DFT results

Crystal	System	Functional	Remark	Result
methylated amorphous SiO2 (a model of SiOCH), with 2.8 Si-CH3 and 1.4 OH per nm²	reaction O-H* + SiH2(NEt2)2 → O-SiH(NEt2)2* + H2 (SiH2(NEt2)2 = bis(diethylamino)silane), 1.45 nm² cell	rev-vdW-DF2//r²SCAN+rVV10	not checked against measurements; one patch of a glass that a learned potential made; the slab may have a lower form	reaction energy (from the separated reactants to the adsorbed products) -1.77 eV; reaction energy (from the separated reactants to the separated products) -1.70 eV; desorption energy of the gaseous product 0.07 eV
a-InGaZnO4	Ga atom (bonded to 4 O at 1.83 to 1.91 Å), defect-free, melt-quenched sample 2	r²SCAN with semicore states	such values missed their lab check; a learned potential made the glass	quadrupole coupling C_Q of ⁷¹Ga 18.0 MHz
hydroxylated m-HfO2(-111) surface (OH coverage: 2.3 nm⁻² terminal, 2.3 nm⁻² bridging)	band of the antisymmetric Mo-C stretch of C bonded to Mo and O (mixed with the skeletal bend at Hf bonded to seven O; the higher in wavenumber of 2 such; 2 modes per cell) at the reacting site after the step Mo(CO)6 → Mo(CO)5* + CO, cell area 1.3 nm²	r²SCAN+rVV10	the product may have lower forms	mean length of the stretching bonds 1.989 Å; Cartesian force constant between the bond's two atoms (along the bond) 8.5 eV/Å²; share of the named motion in the band 42 %
bare Ru(0001)	HfCl4 adsorbed on a full inhibitor layer of trichloro(propyl)silane (bound by Si(nPr)Cl3 → SiC3H7Cl* + 2 Cl*; 1.3 per nm²), 1.57 nm² cell	r²SCAN+rVV10	not checked against measurements; the inhibitors move aside, over an unknown barrier	molecular adsorption energy (negative if bound) -2.41 eV